{"formula": "Sb3AsO2S4", "sg": "P1", "case": "scheme: MBD-FI, parts: layers", "xc": "HSE06+MBD-FI (on r²SCAN+D4's structures)", "exfoliation energy in HSE06+MBD-FI [meV/Å²]": 18.6}
{"formula": "β-V2O5", "case": "scheme: MBD-FI, parts: layers", "xc": "HSE06+MBD-FI (on r²SCAN+rVV10's structures)", "exfoliation energy in HSE06+MBD-FI [meV/Å²]": 18.9}